At the DFT-LDA level, Nb1 S1 Se1 (P-6m2, #187) (remark: doubtful) shows a density of electronic states g(E) within roughly 0.4 eV on either side of the Fermi level of 0.692 states/eV per atom.

At the rSCAN level, tantalum niobium nitride (TaNbN2) (P-6m2, #187) shows a density of electronic states g(E) within roughly 0.4 eV on either side of the Fermi level of 0.074 states/eV per atom.

At the r²SCAN level, Al2 In2 N1 P1 Sb2 (P3m1, #156) (1 + 1 superlattice) shows a density of electronic states g(E) within roughly 0.4 eV on either side of the Fermi level of 0.126 states/eV per atom.

According to BLYP, A15 Nb3Ga (Pm-3n) has a density of electronic states g(E) within roughly 0.4 eV on either side of the Fermi level of 1.265 states/eV per atom.

At the r²SCAN level, Ni2SSe (P-6m2) shows a density of electronic states g(E) within roughly 0.4 eV on either side of the Fermi level of 0.689 states/eV per atom.

According to GGA-PBEsol, bismuth-I (remark: doubtful: the k-mesh, or the interpolation on it, may be too coarse) has a density of electronic states g(E) within roughly 0.4 eV on either side of the Fermi level of 0.205 states/eV per atom.

According to r²SCAN, titanium tungsten vanadium carbide (TiW2VC2) (Pm, #6) has a density of electronic states g(E) within roughly 0.4 eV on either side of the Fermi level of 0.424 states/eV per atom.

According to optB88-vdW, Ge1 Pt1 Si1 Ti1 (Pm, #6) (1 + 1 superlattice) has a density of electronic states g(E) within roughly 0.4 eV on either side of the Fermi level of 0.461 states/eV per atom.